Crystal & Symmetry & System & experiment & Functional & Remark & Result \\
\hline
Y3Pt2AuZn3 & - & (10-10) film, about 13 Å thick, with La for the outermost Y & - & v2-sregTM & - & computed bandgap energy 0.00 eV \\
Cu$_2$GeTe$_3$ & Cmc2$_1$, No. 36 & - & Cu2GeTe3 (phase not stated): formation enthalpy = -92 kJ/mol (298 K, EMF) & MACE-MPA-0 (machine-learned potential) & - & formation energy -0.12 eV atom⁻¹ \\
Zr$_5$CN$_4$ & Immm, No. 71 & (010) slab, thickness t = 6.9 Å & - & DFT (PBEsol) & - & E$_{surf}$ 1.63 J/m2 \\
FrNa$_2$P & Pmmn, No. 59 & Sb$_{\mathrm{P}}$ defect, sublattice concentration 1/8 & - & HSE06 hybrid DFT & - & computed largest energy gap near the Fermi level 0.642 eV; computed electronic gap between occupied and empty levels 0.642 eV \\
BaCaLa2Rh & P4/mmm & neutral Ba vacancy, 30-atom cell, from the pure elements & - & r2SCAN meta-GGA & - & E$_f$ 1.03 eV \\
NaAgF$_6$ & R-3, No. 148 & Mg$_{\mathrm{Na}}$ defect, sublattice concentration 1/4 & - & WC & - & total magnetic moment per cell 1 μB; maximum atom-resolved spin moment 0.135 μB \\
CaCoSi & P4/nmm & (100) surface, 5.8 Å film & - & HSE06 hybrid DFT & - & DOS near E$_F$ (about ±0.2 eV) 0.341 states/eV per atom \\
Sr5Mg4Zn & P4/mmm & (101) surface, 11.9 Å film & - & BEEF-vdW & - & DOS near E$_F$ (about ±0.2 eV) 0.983 states/eV per atom \\
ZrTi$_2$Nb$_6$ & C2/m, No. 12 & (110) slab, thickness t = 8.3 Å & - & WC & doubtful: it includes the strain energy of another functional's geometry & E$_{surf}$ 2.42 J/m2 \\
Y$_2$Cu$_2$In & C2/m, No. 12 & - & - & r2SCAN meta-GGA & - & DOS near E$_F$ (about ±0.4 eV) 0.673 states/eV per atom \\
MnIr2Al4 & R-3m & (0001) surface, 20.1 Å film & - & DFT (PBEsol) & - & net spin moment 0.44 μ_B/atom \\
3C-GeC & - & - & - & DFT-LDA & - & θ$_D$ from elastic constants 727.1 K \\
UN2 & Fm-3m & As substituting for N, 1 in 32 & - & r2SCAN meta-GGA & - & substitution energy E$_{sub}$ 4.90 eV \\
Au2Ag2SnBi & I4mm & (100) surface, 6.2 Å film & - & r2SCAN meta-GGA & - & nearest-neighbor distance averaged over all atoms 2.824 angstrom; vertical distance between the film's topmost and bottommost nuclei 4.127 angstrom; minimum atomic pair distance r$_{min}$ 2.736 angstrom \\
WPd$_3$Cu$_2$ & P4/mmm, No. 123 & Ag$_{\mathrm{Cu}}$ defect, sublattice concentration 1/8 & - & DFT-LDA & doubtful: it includes the strain energy of another functional's geometry & substitution energy E$_{sub}$ 0.42 eV \\
Ti$_2$CrCo & Fm-3m, No. 225 & (110) slab, thickness t = 6.3 Å & - & MACE-MPA-0 (machine-learned potential) & - & E$_{surf}$ 2.08 J/m2 \\